Simulation summary

crystal  space group  system  method  remark  energy of substitution [eV]
Pt3In4  #166  Cd dopant on an In site (7-fold site), site fraction 1/16  optB86b-vdW  doubtful: it includes the strain energy of another functional's geometry  0.36
Pd3AuTe8  #12  As dopant on an Au site, site fraction 1/4  r2SCAN  doubtful  0.40
ScAlGe  P4/nmm  Hf substituting for Sc, 1 in 8  PET-OMAD-S (machine-learned potential)  -  0.19
Nb3Au2  #139  Mo dopant on an Au site, site fraction 1/10  HSE06  -  1.54
PdTl2F6  #225  Sn dopant on a Tl site, site fraction 1/8  MACE-MPA-0 (machine-learned potential)  -  -0.86
In4Al3As2Sb5  #8  Mg dopant on an In site (site 3 of 4), site fraction 1/12  rMS-RPBEl  doubtful: it includes the strain energy of another functional's geometry  0.11
beta-moly disilicide  #180  Re dopant on a Si site, site fraction 1/18  PET-OMAD-S (machine-learned potential)  -  2.47
ZnInPS  #160  Cd dopant on a Zn site, site fraction 1/7  HSE06  doubtful: it includes the strain energy of another functional's geometry  0.16
Mg2Cu3Ge  #166  Al dopant on a Ge site, site fraction 1/4  PBEsol  -  -0.32
In7As3Sb4  #12  Si dopant on an In site (next to 1 As and 5 Sb), site fraction 1/21  mBEEF  doubtful: it includes the strain energy of another functional's geometry  0.84
Ti2NiB2  #127  Mn dopant on a Ni site, site fraction 1/8  PET-OMat-S (machine-learned potential)  -  -0.06
Ta2PdS6  #12  Si dopant on a S site (site 3 of 3), site fraction 1/18  r2SCAN+D3(BJ)  -  2.79
SC16 gallium monoarsenide  -  Se dopant on an As site, site fraction 1/16  PBEsol  -  -0.01
LaPdGeN  #129  O dopant on a N site, site fraction 1/8  rMS-RPBEl  doubtful: it includes the strain energy of another functional's geometry  -2.35
FeCo2  #164  Ru dopant on a Fe site, site fraction 1/12  HSE06  doubtful: the run may have ended in a false, metastable or unconverged electronic or spin state  0.17
AgCu2PS4  #31  Sb dopant on a P site, site fraction 1/4  r2SCAN  -  0.85
SnMoS2Se2  #1  Cl dopant on a S site (site 1 of 4), site fraction 1/12  PET-OMat-S (machine-learned potential)  doubtful: it includes the strain energy of another functional's geometry  -1.23
SnPtS2Te2  #156  Br dopant on a S site (site 1 of 2), site fraction 1/8  LDA  doubtful: it includes the strain energy of another functional's geometry  -0.35
D022 titanium trialuminide  -  Fe dopant on a Ti site, site fraction 1/9  r2SCAN+rVV10  -  1.52
magnesium heptaboride  #74  Zn dopant on a B site (site 1 of 5), site fraction 1/28  PBEsol  -  3.66
La2PtCuGe4  C2  K substituting for La (next to 4 Cu, 10 Ge and 1 Pt), 1 in 8  AM05  doubtful: it includes the strain energy of another functional's geometry  2.73
W3Mo3Al2  Pmm2  Mn substituting for W (site 1 of 2), 1 in 12  r2SCAN  -  0.86
PdTe5  P2/m  In substituting for Pd, 1 in 4  HSE06  -  0.73
Ti3S4Se2  #156  Te dopant on a Se site (site 2 of 2), site fraction 1/8  rVV10  -  0.63